Calculated properties

alpha-quartz SiO2 (P3221), Fe(Si), charge -2, spin 2, about C2 symmetry, nucleus: O with 1 Si at 1.56 Å and 1 Fe at 1.95 Å, 1.95 Å from the atom with the most spin, mean of 2 alike / DD-PBE0 on HSE06 geometries / isotropic part of the ¹⁷O hyperfine tensor -8.86 MHz / anisotropic ¹⁷O hyperfine coupling constant b (A∥ = a + 2b) -1.23 MHz / ¹⁷O NQCC -2.63 MHz / site spin magnetisation (Voronoi-cell integration) 0.052 electrons
Yb-doped wurtzite AlN with Yb on 33.3% of cation sites, zero pressure, one Al32Yb16N48 SQS, single-domain state / LDA (remark: not checked against measurements) / piezoelectric tensor component e33 2.37 C/m2 / piezoelectric tensor component e31 -0.80 C/m2 / piezoelectric tensor component e15 -0.35 C/m2 / e31,f -2.25 C/m2
bare TiN(100), C atom (bonded to 3 H and N; one of 6 alike) of intact adsorbed SiH(NMe2)3, coverage 0.86 per nm² / PBEsol ΔSCF on r²SCAN+rVV10 geometries (remark: not checked against measurements; the hole is probably overscreened in this small cell) / ΔE_B(C 1s) relative to gas-phase 3DMAS (C bound to 3 H and N), with Φ of the adsorbate-free surface added to the adsorbate's E_B -1.74 eV
Pca2₁ ZrO2 with 3.12% Mg on cation sites, compensated by vacancies on 1.56% of O sites, (111)-oriented film, ε = -1% (biaxial), one Zr31MgO63 special quasirandom structure, monodomain, x1 along the long cell axis, x3 along P referenced to fluorite / r²SCAN+rVV10 (remark: not checked against measurements) / piezoelectric tensor component e33 -1.71 C/m2 / piezoelectric tensor component e31 -1.31 C/m2 / piezoelectric tensor component e32 -1.87 C/m2 / piezoelectric tensor component e15 -0.21 C/m2 / piezoelectric tensor component e24 0.71 C/m2
Pca2₁ HfO2 with 9.38% Mg on cation sites, compensated by vacancies on 4.69% of O sites, σ = 0, Hf29Mg3O61 SQS (one configuration), monodomain, direction 1 = longest axis, direction 3 = +P defined from the fluorite structure / r²SCAN+rVV10 (remark: not checked against measurements; functionals disagree widely) / effective d33,f of a film clamped by its substrate, along c -2.16 pm/V
reaction Ru(CH2CHCHCH2)(PhEt)(g) + 11/3 O3(g) → Ru(s) + PhEt(g) + 4 CO2(g) + 3 H2O(g), PhEt: ethylbenzene / rev-vdW-DF2 (remark: this method missed its lab check, putting depositions too far uphill) / electronic energy change of the reaction, ΔE -29.14 eV / Gibbs reaction energy at 200 °C, all gases at 1 bar each -31.29 eV / Gibbs reaction energy at 300 °C, all gases at 1 bar each -31.77 eV / Gibbs reaction energy at 400 °C, all gases at 1 bar each -32.25 eV
H–Ge(100)(2×1) with one Ge–H bond per dimer atom, Cl atom (in ClMoO2; bonded to Mo) of the adsorbed product of the step Ge-H* + MoO2Cl2 → Ge-MoO2Cl* + HCl, coverage = 0.78/nm2 / r²SCAN ΔSCF on r²SCAN+rVV10 geometries (remark: its lab check passed, but had no case like this; the product may have lower forms; less sure, as electrons probably drifted into a level that the hole pulls down) / E_B(Cl 2p3/2) (adsorbate-free surface E_vac = 0, calibrated to one experimental line) 203.79 eV
amorphous indium-gallium oxide (1:5 In:Ga), O atom (bonded to 2 Ga; to 3 Ga without the defect; 2.00 Å from the defect) at an O vacancy holding one H (charge -1; as H on metal; the missing O was bonded to 3 Ga; nearest metals Ga at 2.1 Å, Ga at 2.2 Å, Ga at 2.3 Å, Ga at 3.1 Å and Ga at 3.7 Å) / r²SCAN (remark: such values missed their lab check; a learned potential made the glass; metals trap two of the electrons, and in HSE06 such forms are almost never as stable as charge +1; includes a lasting rearrangement of the glass) / oxygen-17 quadrupolar coupling C_Q -6.08 MHz / electric-field-gradient (EFG) asymmetry η 0.78
perovskite SrTiO3 with 4 Ca for Sr in 8 formula units, one quasi-random cell, (001) film at 0% biaxial strain, space group Pm, pseudocubic axes a ≤ b / LDA (remark: not checked against measurements; the perovskite cell's tilts and polarity may come from its cation order; for one orientation of the dopants) / ⟨B–X–B⟩ angle (B = octahedral cation, X = bridging anion) 159.9 °
wurtzite-type GaN containing Hf at 6.25% of cation sites and charge-balancing cation vacancies at 2.08% of cation sites, fully relaxed Ga44Hf3N48 supercell, one special quasi-random structure / LDA (remark: the same calculation in HSE06 missed its lab check) / theoretical band gap (counting any defect levels) 1.10 eV
a-InGaZnO (In:Ga:Zn = 2:2:1), Ga atom (bonded to 5 O; to 4 O without the defect; 2.58 Å from the defect) at interstitial H (charge -1; as a hydroxyl; nearest metals Ga at 2.4 Å, Zn at 2.4 Å, Ga at 2.6 Å, In at 2.8 Å and Zn at 2.9 Å) / LAK on r²SCAN geometries (remark: such values missed their lab check; a learned potential made the glass; it may ionize in a larger cell; metals trap two of the electrons, and in HSE06 such forms are almost never as stable as charge +1) / C_Q (e²qQ/h) of ⁷¹Ga -20.3 MHz
underdense amorphous InGaZnO4 of density 4.75 g/cm³, 96 O atoms, quenched sample no. 7, free of defects / r²SCAN (remark: such values missed their lab check; a learned potential made the glass) / ¹⁷O C_Q magnitude averaged over all sites 4.19 MHz / mean abs(C_Q) of ¹⁷O (66 sites, O–metal CN = 3) 4.78 MHz / mean abs(C_Q) of ¹⁷O (30 sites, O–metal CN = 4) 2.91 MHz
gaseous LuBr⁻, anion of: lutetium monobromide / ωB97M-V//ωB97X-D3(BJ) (remark: more diffuse functions might bind the anion more) / spin multiplicity of the lowest electronic state 2
gas-phase reaction Te(NEtMe)2 → TeH(NEtMe) + MeN=CHMe / ωB97M(2)//PBE0-D3(BJ) (remark: not checked against measurements) / single-step enthalpy barrier at 298 K 198.3 kJ/mol
BCl3 + SiH(CH3)3 → BHCl2 + SiCl(CH3)3 (gas-phase ligand exchange) / ωB97M-V//ωB97X-D3(BJ) / Eckart transmission coefficient for the highest-energy transition state at 100 °C 1 / Eckart transmission coefficient for the highest-energy transition state at 200 °C 1 / Eckart transmission coefficient for the highest-energy transition state at 300 °C 1 / Eckart transmission coefficient for the highest-energy transition state at 400 °C 1
wurtzite GaN (P63mc), interstitial F, net spin 0 μB at charge +1 and 1 μB at charge 0 / HISS (remark: a lower electronic state was found; one charge is never the lowest (negative U); one vibration describes it poorly; such barriers missed their lab check, and real ones can be far lower) / classical e⁻ capture barrier (CCD curve crossing, q_initial = +1) 0.29 eV / classical barrier for hole capture at charge state 0 (configuration-coordinate diagram) 0.42 eV
amorphous HfO2 with 6.7 OH/nm², reaction [C2H5O]* + Hf(NMe2)4 → NMe2* + [C2H5O]Hf(NMe2)3 (Hf(NMe2)4 = tetrakis(dimethylamido)hafnium) at a full inhibitor layer of ethanol (bound by EtOH + OH* → C2H5O* + H2O; 5.9 per nm²), less one molecule per cell,, supercell area of 1.19 nm² / optB88-vdW//r²SCAN+rVV10 (remark: not checked against measurements; one patch of a glass that a learned potential made) / reaction energy with the products still adsorbed, referenced to the separated reactants -0.82 eV / reaction energy from the separated reactants to the separated products 0.27 eV
wurtzite Al0.75Sc0.25N with Ca on 6.25% of the cation sites and compensating vacancies on 2.08% of the N sites, stress-free, one quasi-random Al33Sc12Ca3N47 cell / r²SCAN / κ_⊥ (static, perpendicular to c, fixed strain) 9.71 / static dielectric constant along c at fixed strain 14.75
single Pt vacancy in a freestanding 1T-PtS2 monolayer / HSE06 (remark: such values missed their lab check) / donor level (1+/0) above E_v 0.50 eV / donor level (1+/0) below E_c 2.19 eV / charge-state transition energy E(+1/0) on the absolute vacuum scale -6.52 eV / acceptor level (0/1-) above E_v 2.30 eV / acceptor level (0/1-) below E_c 0.39 eV / charge-state transition energy E(0/-1) on the absolute vacuum scale -4.72 eV
Hf0.5Zr0.5O2 in the polar orthorhombic Pca2_1 structure with Y replacing 6.25% and Ge replacing 3.12% of the cations, charge-balanced by vacancies on 1.56% of the O sites, σ = 0, Zr15Hf14Y2GeO63 SQS (one configuration), monodomain, direction 1 = longest axis, direction 3 = +P defined from the fluorite structure / r²SCAN+rVV10 (remark: not checked against measurements) / piezo coefficient d31 -2.4 pm/V / piezo coefficient d32 -2.3 pm/V / piezo coefficient d15 -0.7 pm/V / piezo coefficient d24 10.0 pm/V
interstitial Ga in amorphous TaN, optimized from starting points in the largest free-volume pockets, avg. over sites / PBEsol on r²SCAN geometries (remark: not checked against measurements; a learned potential made the glass; the glass settled further at some sites) / E_sol vs. bulk Ga 0.97 eV
gaseous TaCl4(StBu), name: (tert-butanethiolato)tetrachlorotantalum / B2GP-PLYP-D3(BJ)//ωB97X-D3(BJ) (remark: not checked against measurements) / first vertical ionization energy 9.64 eV / adiabatic IE 8.50 eV / vertical electron affinity (VEA) 2.13 eV / electron affinity (adiabatic) 2.39 eV / vertical detachment energy of the anion 2.59 eV
C(ads) as an atomic adsorbate on Si-terminated NbSi2(10-12) / r²SCAN+rVV10//rev-vdW-DF2 (remark: the same calculation in rev-vdW-DF2 missed its lab check) / reaction energy of formation from gaseous CH4 and gaseous H2 2.01 eV
breaking of the Ge-Si bond in a cluster model of SiGe, Ge(GeH3)2(OH)-SiH3, on reaction with HF2⁻ in the aqueous phase, 3 extra explicit H2O, [etchant] = 1 M, direct route, no adduct / ωB97M-V/SMD//B3LYP-D4 (remark: this method missed its lab check; the change with temperature is unreliable; ωB97M-V's barriers for Ge and SiGe are far above those from measured etch rates) / Gibbs free energy barrier at 80 °C (largest rise from the reactants or any preceding minimum) 156.2 kJ/mol / log10 of the pseudo-first-order Eyring rate constant per bond in s⁻¹ at 80 °C and 1 mol/L etchant -10.2